First-principles data

compound & symmetry & functional & result \\
\hline
BaMgH3F & Cmcm & r²SCAN & zz component of the Ba electric-field-gradient tensor in its principal axis system 3.08 ×10²¹ V/m²; Ba quadrupolar asymmetry parameter η_Q 0.35; Ba quadrupolar coupling constant C_Q (absolute value) 17.6 MHz; highest Ba NQR frequency 8.96 MHz; zz component of the Mg electric-field-gradient tensor in its principal axis system 1.85 ×10²¹ V/m²; Mg quadrupolar asymmetry parameter η_Q 0.30 \\
indium thiobromide & P3m1 & HSE06 & computed VBM–CBM gap 3.3 eV \\
YRhTeO6 & P-31c & r²SCAN & density of states effective mass for electrons 12 m_e; N_c at 300 K 1.1e+21 cm^-3; energy of the next conduction band above the lowest one 0.00 eV; hole eff. mass 7.1 m_e; DOS effective mass m*_DOS (holes) 21 m_e; hole effective density of states (Nv) at 300 K 2.4e+21 cm^-3 \\
matlockite-type strontium fluoride chloride & - & r²SCAN & Cl quadrupolar coupling constant C_Q (absolute value) 3.07 MHz; highest Cl NQR frequency 1.54 MHz; zz component of the F electric-field-gradient tensor in its principal axis system 0.30 ×10²¹ V/m²; F quadrupolar asymmetry parameter η_Q 0.00 \\
RaCdAs2O7 & P-1 & r²SCAN & avg. Bader vol. (Ra) 27.5 Å3; avg. Bader vol. (Cd) 15.0 Å3; avg. Bader vol. (As) 7.8 Å3; avg. Bader vol. (O) 15.6 Å3 \\
Nd3Cu4Ge4 & Immm & r²SCAN & perceptual lightness L* 73; a* (CIELAB colour) 1; b* -2; colour coordinate C* (CIELAB) 3 \\
PbPtO2 & Imma & r²SCAN & ΔE_f -0.9 eV per atom \\
MnIn2SbO8 & Cmmm & r2SCAN+U & ratio of absorption cross-section to particle volume for a small sphere suspended in water at wavelengths of 400 to 700 nm 5.6 μm²/μm³; ratio of absorption cross-section to particle volume for a small sphere suspended in water at wavelengths of 700 to 1350 nm 3.7 μm²/μm³ \\
Mg6Ir5Cu & Cmmm & r²SCAN & bare Drude plasma energy 5.62 eV; minimum Drude plasma frequency over polarization directions 5.07 eV; lowest plasmon frequency 16.44 eV; plasmonic quality factor −ε_1/ε_2 at 633 nm 0.76; α_s (opaque sample) 30 %; fraction of daylight transmitted by a 10-nm-thick film 31 % \\
YPdAu2 & Pmmn & r²SCAN & ratio of absorption cross-section to particle volume for a small sphere suspended in water at wavelengths of 400 to 700 nm 18 μm²/μm³; ratio of absorption cross-section to particle volume for a small sphere suspended in water at wavelengths of 700 to 1350 nm 6.2 μm²/μm³ \\
Zr9Mo4Si & P6_3/mmc & r²SCAN & Zr 4d electron count per atom (filled states) 3.0; E_F-referenced center of mass of the occupied Zr 4d partial DOS -1.59 eV; Mo 4d electron count per atom (filled states) 5.3; E_F-referenced center of mass of the occupied Mo 4d partial DOS -2.02 eV; Si 3p electron count per atom (filled states) 3.2; E_F-referenced center of mass of the occupied Si 3p partial DOS -2.81 eV \\
Hf2SnF11 & Ibam & HSE06 & computed VBM–CBM gap 1.6 eV \\
LiCu2F6 & P42/mnm & r²SCAN & atomic volume 11 Å³ per atom \\
Sc2IrGa2 & P4/mbm & r²SCAN & reflectance at a wavelength of 450 nm 47 %; reflectance at a wavelength of 550 nm 47 %; reflectance at a wavelength of 633 nm 46 %; reflectance at a wavelength of 650 nm 47 % \\
SrYCuSi3 & Fmmm & r²SCAN & Drude plasma energy ħΩ_p 3.25 eV; Fermi-surface rms average of v_F 4.57 ×10⁵ m/s; λ × ρ_0 22.7 ×10⁻¹⁶ Ω m²; plasma frequency along the direction where it is lowest 2.42 eV; maximum Drude plasma frequency 3.90 eV; resistivity scaling figure of merit ρλ for the best axis 15.5 ×10⁻¹⁶ Ω m² \\
VCrSi4 & C2/m & r²SCAN & ratio of absorption cross-section to particle volume for a small sphere suspended in water at wavelengths of 400 to 700 nm 5.2 μm²/μm³; ratio of absorption cross-section to particle volume for a small sphere suspended in water at wavelengths of 700 to 1350 nm 4.1 μm²/μm³ \\